Calculations on an O atom (bonded to 2 In and 1 Ga; to 2 In, 1 Ga and 1 Zn without the defect; 1.80 Å from the defect) at interstitial H (charge -1; as a hydroxyl; nearest metals Zn at 2.4 Å, Ga at 2.4 Å, Ga at 2.5 Å, Ga at 2.7 Å and In at 2.9 Å) in amorphous In-Ga-Zn oxide (In:Ga:Zn = 3:2:1) with HSE06 on r²SCAN geometries (remark: such values missed their lab check; a learned potential made the glass; metals trap two of the electrons, and in HSE06 such forms are almost never as stable as charge +1; includes a lasting rearrangement of the glass) yield a quadrupole coupling C_Q of ¹⁷O of -3.89 MHz.
Calculations on a N vacancy in boron nitride (F-43m) (N↑ − N↓ equivalent to 0 μB at q = +3 and 1 μB at q = +2) with DD-r²SCAN (remark: such values missed their lab check) yield an emission width at 0 K (electron capture at charge +3) of 0.71 eV.
Calculations on F on O's site next to W on Hf's site in HfZrO4 (Pc) (polar orthorhombic phase, Hf and Zr in alternate (001) planes, charge +1, spin 1, on the O site with 2 Hf and 1 Zr at a mean 2.11 Å, about C1 symmetry, nucleus: F with 1 W at 2.14 Å, 1 Hf at 2.29 Å and 1 Zr at 2.31 Å, part of the defect, 2.14 Å from the atom with the most spin) with DD-PBE0 on HSE06 geometries yield an isotropic ¹⁹F hyperfine coupling a of 9.94 MHz, an axial ¹⁹F hyperfine coupling b (A∥ = a + 2b) of -11.6 MHz and a net spin on the atom (in its Voronoi cell) of 0.057 electrons.
With transition-state theory on RPBE with r²SCAN+rVV10's prefactor, we obtain for a single Ti adatom on Mo(110) with both in-plane lattice constants reduced by 3% (remark: not checked against measurements) a rate per path of hopping in the easiest direction (25 °C) of 1.6e+07 s⁻¹, a rate per path of hopping in the easiest direction (100 °C) of 1.8e+08 s⁻¹, a rate per path of hopping in the easiest direction (250 °C) of 3e+09 s⁻¹ and a rate per path of hopping in the easiest direction (400 °C) of 1.4e+10 s⁻¹.
Calculations on ZnO (P63mc) with Ti on 6.25% of the Zn sites (2.6×10²¹ cm⁻³) (periodic array of neutral dopants, at the undoped r2SCAN lattice, site symmetry m, no spin-orbit coupling) with HSE06 on r²SCAN geometries (remark: this method missed its lab check; another form is close in energy, and other methods may prefer it) yield a rise of the absorption edge (undoped host with as many electrons in rigid bands) of 1.999 eV, an optical effective mass (undoped host with as many electrons in rigid bands) of 0.550 m_e and a unscreened plasma energy (undoped host with as many electrons in rigid bands) of 2.57 eV.
With r²SCAN-D4//ωB97X-D3(BJ), we obtain for the abstraction reaction Ga(C$_2$H$_5$)$_3$ + O → Ga(CH$_3$CH)(C$_2$H$_5$)$_2$ + OH in the gas phase a reaction enthalpy at 298 K of -63.6 kJ/mol.
Calculations on an Au dopant on a Pb site in lead zirconate (Pbam) (at the 4h position with 8 O nearest neighbours, average bond length 2.73 Å) with r²SCAN yield a Bader charge of the Au atom (defect charge +3) of 1.09 e, a Bader charge of the Au atom (defect charge +1) of 1.07 e, a Bader charge of the Au atom (defect charge -1) of 0.39 e and a Bader charge of the Au atom (defect charge -3) of -0.61 e.
With collision-limit rate theory on ωB97M-V//ωB97X-D3(BJ), we obtain for the gas-phase ligand exchange Ti(N(CH3)2)2Cl2 + AlCl3 → Ti(N(CH3)2)Cl3 + Al(N(CH3)2)Cl2 (remark: not checked against measurements; no saddle was found, and the real rate may be far lower; the pair may be trapped as a complex) a log10 of an upper bound on the reaction probability per collision (100 °C, high-pressure limit) of -0.5, a log10 of an upper bound on the reaction probability per collision (200 °C, high-pressure limit) of -0.4, a log10 of an upper bound on the reaction probability per collision (300 °C, high-pressure limit) of -0.4 and a log10 of an upper bound on the reaction probability per collision (400 °C, high-pressure limit) of -0.3.
With r²SCAN+rVV10//rev-vdW-DF2, we obtain for the reaction 1/2 [ScCl3]2(g) + 5/4 Si2H6(g) → ScSi(s) + 3/2 SiCl2(g) + 15/4 H2(g) (remark: this method missed its lab check, putting depositions too far uphill) an electronic reaction energy of 3.60 eV, a reaction free energy with each gas at 1 bar (200 °C) of 1.51 eV, a reaction free energy with each gas at 1 bar (300 °C) of 1.13 eV and a reaction free energy with each gas at 1 bar (400 °C) of 0.74 eV.
Calculations on a 2-atom Al cluster on monolayer MoSe2 (lowest form found, unreacted with the surface) with rev-vdW-DF2 (remark: the same calculation in r2SCAN+rVV10 missed its lab check) yield a binding energy per atom against isolated adatoms (positive if bound) of 0.19 eV, an energy to detach one atom as an isolated adatom of 0.38 eV, an energy per atom relative to the bulk metal of 1.79 eV and a binding energy per atom against free atoms (positive if bound) of 1.56 eV.
With r²SCAN, we obtain for an O atom (bonded to 3 In and 1 Zn at 2.12 to 2.27 Å) in amorphous In-Zn oxide (In:Zn = 2:1) (defect-free, quenched sample 7) (remark: such values missed their lab check; a learned potential made the glass) a quadrupole coupling C_Q of ¹⁷O of -2.74 MHz and a field-gradient asymmetry η of 0.59.
With r²SCAN + T-matrix and Boltzmann transport, we obtain for a Mo substitutional in diamond cubic silicon (charge state -1, 1 unpaired electron, free-carrier scattering neglected, defect concentration 1 × 10²⁰ cm⁻³) (remark: this method missed its lab check on dopants that give free carriers; leaves out scattering by the defect's spin or reorientation; sensitive to a small gap between the defect's levels) a mean phonon-defect scattering rate (1 THz) of 0.32 ns⁻¹, a mean phonon-defect scattering rate (1.5 THz) of 2.1 ns⁻¹, a mean phonon-defect scattering rate (2 THz) of 15 ns⁻¹, a mean phonon-defect scattering rate (3 THz) of 160 ns⁻¹, a mean phonon-defect scattering rate (4 THz) of 140 ns⁻¹ and a mean phonon-defect scattering rate (6 THz) of 110 ns⁻¹.